DFT results

We ran r²SCAN+D3(BJ) on a sheet of Mo2S2SeTe (space group Pm, #6) (2 layers thick) and found that its electron effective mass is 0.57 m_e.
We ran r²SCAN-L on Ca4N2BrI (space group R-3m) and found that its electron effective mass is 0.63 m_e.
We ran rVV10 on a sheet of HgNO3I (space group Pnma, #62) (1-layer slab) and found that its electron effective mass is 2.01 m_e.
When Nb2La2Ca3BaO12 (space group Pm, #6) is calculated with PBEsol, the electron effective mass is 1.00 m_e.
When a sheet of TeSe2 (space group C2, #5) (5 layers thick) is calculated with LDA (remark: doubtful), the electron effective mass is 0.51 m_e.
We ran r2SCAN on Cs3SbTe3 (space group R3m, #160) and found that its electron effective mass is 0.51 m_e.
We ran PBEsol on Zn4SSeTe2 (space group Amm2, #38) and found that its electron effective mass is 0.11 m_e.
When a sheet of W2S3Te (space group P2/m) (3 layers) is calculated with r²SCAN+D3(BJ)-ATM+SOC, the electron effective mass is 0.55 m_e.
When Bi4Sb2S2Te7 (space group P1) is calculated with rVV10 (remark: doubtful: the gap is so narrow that the bands may be inverted), the electron effective mass is 0.12 m_e.
When SrSbO2Cl (space group P21/m, #11) is calculated with PBEsol, the electron effective mass is 0.88 m_e.
When SnPt3S4Se4 (space group Cm) is calculated with r²SCAN+D3(BJ), the electron effective mass is 0.43 m_e.
We ran PBEsol on MgCd3Zn2Se6 (space group Cm) and found that its electron effective mass is 0.09 m_e.